When monoclinic Nb$_5$VMo$_2$ (C2) is calculated with rVV10, the density of states within about 0.2 eV of the Fermi level is 1.044 states/eV per atom.